- Ni2Cu intermetallic [C2/c, monoclinic], (001) face, slab thickness = 4.0 Å: DFT (r2SCAN) DOS near E_F (about ±0.2 eV) 0.892 states/eV per atom, spin polarisation in the vicinity of the Fermi level -63.69 %, largest single-site spin moment (m_max) 0.813 Bohr magnetons
- nickel zinc oxide Ni4ZnO5 [Immm, orthorhombic], (001) face, slab thickness = 14.6 Å: DFT-PBEsol (remark: not the ground state; doubtful: the cells may be in different spin or electronic states, so their differences needn't come from the stated change) surface energy γ 1.20 J m-2